PrTiO₃ (#167) ((0001) in-plane biaxial strain of -2%) was studied in DFT (PBE), where its electronic DOS in a window of about ±0.2 eV centered on the Fermi energy equals 1.083 states/eV per atom, its spin polarisation near the Fermi level equals 72.77 %, its largest on-site spin moment equals 2.179 μ_B, its energy relative to the unstrained structure equals 9.845 meV per atom and its mean biaxial stress (tension positive) equals -6.419 GPa. Experiment gives unstrained PrTiO3 (phase not stated) an ordered moment of 1.35 μB (for Pr, 7 K, neutron diffraction).
Sc₃RuC₄ (#71) ((001) in-plane biaxial strain of -1%) was studied in DFT (PBEsol), where its electronic DOS in a window of about ±0.2 eV centered on the Fermi energy equals 0.346 states/eV per atom, its energy relative to the unstrained structure equals 3.003 meV per atom and its mean biaxial stress (tension positive) equals -4.375 GPa.
Within HSE03, a sheet of SnSc2Te4 is found to have an electron affinity (EA) of 4.46 eV.
Bi₂MnFeO₆ (#146) was studied in revPBE (remark: doubtful: it includes the strain energy of another functional's geometry), where its E_form equals -1.22 eV/atom.
SrAg₄BaO₄ (#5) was studied in HSE06@PBE, where its calculated energy band gap equals 2.68 eV.
Within PET-OMAD-S (machine-learned potential), ordered GaP₀.₇₅As₀.₂₅ (#8) (uniaxial strain ∥ [010]: -1.5%) is found to have an energy relative to the unstrained structure of 1.662 meV per atom and a uniaxial stress (tension positive) of -1.745 GPa.
Within MACE-MPA-0 (machine-learned potential), FePtNi2 (P2/m) (+0.75% biaxial strain in the (010) plane) is found to have an energy relative to the unstrained structure of 1.161 meV per atom and a mean biaxial stress (tension positive) of 1.920 GPa.
Within DFT (PBE), CuAl₅ (#167) is found to have a calculated energy band gap of 0.00 eV.
Ba₂TiSnO₆ (#225) was studied in DFT (PBEsol), where its frequency of the lowest Γ-point optical mode (negative values denote imaginary frequencies) equals 123.8 cm-1.
KCrP₂S₇ (#5) was studied in DFT (PBE), where its calculated energy band gap equals 1.19 eV.
Within DFT (PBEsol), ReSSe (#187) is found to have an electronic DOS in a window of about ±0.2 eV centered on the Fermi energy of 0.825 states/eV per atom.
ordered GaP₀.₅As₀.₅ (#156) was studied in PBE+D3, where its mean atomic volume equals 22.3 Å³ per atom.